DFT results

[PBE] (0001) K3P surface [P6_3/mmc], 10.1 Å thick layer: ionization potential = 2.10 eV
[MS2] CO4Si, (010)-oriented film, with a thickness of about 8 Å, orientation given in the ordered crystal's own axes: ionization potential = 8.73 eV
[HSE06@PBE] InSb, (110)-oriented film, film thickness ~9 Å: ionization potential = 4.84 eV
[SCAN] (110) rock-salt BaSe surface, 9.3 Å thick layer: ionization potential = 4.09 eV; vs experiment: BaSe (cubic, Fm-3m): ionisation energy 4.7 eV (298 K, photoelectric threshold)